Simulation summary

compound, space group, system, functional, result
C40 niobium disilicide(0001) surface, -, film 4.4 angstroms in thickness, DFT-PBE, DOS within ~0.2 eV of E_F 0.764 states/eV per atom
MnFeCo, Fmm2, -, DFT-PBE, DOS within ~0.2 eV of E_F 1.307 states/eV per atom; ⟨v_F⟩ 2.470 10⁵ m/s; spin polarization P close to the Fermi level 30.06 %; largest local spin magnetic moment μ_spin 2.434 μB
LiNi2Sn(110) surface, "Fm-3m, cubic", film 8.5 angstroms in thickness, DFT-r2SCAN, DOS within ~0.2 eV of E_F 0.522 states/eV per atom
WMoTe4, "Pmn21, orthorhombic", "ultrathin sheet, 2-layer-thick film", PBE+D3(BJ), DOS within ~0.2 eV of E_F 0.239 states/eV per atom
C14 ZrMn2(10-10) surface, "P63/mmc, hexagonal", film 12.6 angstroms in thickness, DFT-PBEsol, DOS within ~0.2 eV of E_F 1.289 states/eV per atom; spin polarization P close to the Fermi level 16.06 %; largest local spin magnetic moment μ_spin 2.961 μB
HfZr(11-20) surface, "P-6m2, hexagonal", film 4.8 angstroms in thickness, DFT-r2SCAN, DOS within ~0.2 eV of E_F 1.007 states/eV per atom
TiSn2Se6, "R-3, rhombohedral", "ultrathin sheet, layer number N = 1", PBE+D3(BJ), DOS within ~0.2 eV of E_F 0.324 states/eV per atom
ZrMoTe8, P422, "(100) surface, 12.9 Å film", DFT-PBEsol, DOS within ~0.2 eV of E_F 0.648 states/eV per atom
CoCu2(0001) surface, "P-3m1, trigonal", film 6.3 angstroms in thickness, DFT-PBE, DOS within ~0.2 eV of E_F 1.095 states/eV per atom; spin polarization P close to the Fermi level -67.32 %; largest local spin magnetic moment μ_spin 1.574 μB
Fe3Al (triiron aluminide), "Fm-3m, cubic", "(110) facet, film 8.1 angstroms in thickness", DFT-PBE, DOS within ~0.2 eV of E_F 0.987 states/eV per atom; spin polarization P close to the Fermi level -45.79 %; largest local spin magnetic moment μ_spin 2.481 μB
NbWS2Se2, Cm, -, DFT (LDA), DOS within ~0.2 eV of E_F 0.498 states/eV per atom
LuThAl6, P-6m2, -, DFT-PBEsol, DOS within ~0.2 eV of E_F 0.247 states/eV per atom
MgO, -, "(110) film, about 10 Å thick, with Ni for the outermost Mg", DFT-PBE, DOS within ~0.2 eV of E_F 0.258 states/eV per atom; spin polarization P close to the Fermi level -97.17 %; largest local spin magnetic moment μ_spin 1.499 μB
3R-NbS2, R3m, "sheet, 1 layer", DFT-PBE, DOS within ~0.2 eV of E_F 0.859 states/eV per atom
Hf3Ge2, P4/mbm, "(100) surface, 14.2 Å film", DFT-PBE, DOS within ~0.2 eV of E_F 0.804 states/eV per atom
rock-salt tantalum(IV) carbide(110) surface, "Fm-3m, cubic", film 6.3 angstroms in thickness, vdW-DF-cx, DOS within ~0.2 eV of E_F 0.401 states/eV per atom
TiAu, -, "(110)-oriented film, thickness ~7 Å, Pd replacing the outermost Au atoms", DFT (LDA), DOS within ~0.2 eV of E_F 1.372 states/eV per atom; spin polarization P close to the Fermi level 4.28 %; largest local spin magnetic moment μ_spin 0.465 μB
corundum-type dititanium trioxide(0001) surface, -, film 9.3 angstroms in thickness, DFT (LDA), DOS within ~0.2 eV of E_F 1.019 states/eV per atom
delta-Ni2Al3, "P-3m1, trigonal", -, DFT (LDA), DOS within ~0.2 eV of E_F 0.271 states/eV per atom
L12 PtNi3, Pm-3m, -, DFT-r2SCAN, DOS within ~0.2 eV of E_F 1.203 states/eV per atom; spin polarization P close to the Fermi level -77.70 %; largest local spin magnetic moment μ_spin 0.928 μB
CoFe, -, "(001)-oriented film, t_film ≈ 8 Å, surface ∥ parent {110}_cubic", DFT-PBE, DOS within ~0.2 eV of E_F 0.809 states/eV per atom; spin polarization P close to the Fermi level -60.48 %; largest local spin magnetic moment μ_spin 2.822 μB
NbWSi4(100) surface, "C2/m, monoclinic", film 12.0 angstroms in thickness, DFT-PBE, DOS within ~0.2 eV of E_F 0.496 states/eV per atom
B27 titanium monosilicide(100) surface, -, film 12.9 angstroms in thickness, DFT-PBEsol, DOS within ~0.2 eV of E_F 0.529 states/eV per atom
HfTiSi4(010) surface, "Amm2, orthorhombic", film 7.2 angstroms in thickness, DFT-PBE, DOS within ~0.2 eV of E_F 0.717 states/eV per atom
CoPd(001) surface, "C2/m, monoclinic", film 8.7 angstroms in thickness, DFT-PBEsol, DOS within ~0.2 eV of E_F 1.292 states/eV per atom; spin polarization P close to the Fermi level -77.53 %; largest local spin magnetic moment μ_spin 2.030 μB
PdNb2S6, "C2/m, monoclinic", "ultrathin sheet, layer number N = 1", DFT (LDA), DOS within ~0.2 eV of E_F 0.169 states/eV per atom
W3Ag, Cmmm, "(010) surface, 8.8 Å film", PW91, DOS within ~0.2 eV of E_F 0.832 states/eV per atom
Ni2Au3Al3(110) surface, "P4mm, tetragonal", film 4.6 angstroms in thickness, DFT-r2SCAN, DOS within ~0.2 eV of E_F 0.536 states/eV per atom
NbC (columbium carbide), -, "(110)-oriented film, film thickness ~13 Å", DFT-PBEsol, DOS within ~0.2 eV of E_F 0.444 states/eV per atom
TiW4(100) surface, "C2/m, monoclinic", film 19.4 angstroms in thickness, WC, DOS within ~0.2 eV of E_F 0.771 states/eV per atom
LaAu2, P6/mmm, -, DFT-r2SCAN, DOS within ~0.2 eV of E_F 0.755 states/eV per atom; ⟨v_F⟩ 4.859 10⁵ m/s
CoCu(11-20) surface, "P-6m2, hexagonal", film 6.1 angstroms in thickness, DFT-PBE, DOS within ~0.2 eV of E_F 1.044 states/eV per atom; spin polarization P close to the Fermi level -70.63 %; largest local spin magnetic moment μ_spin 1.814 μB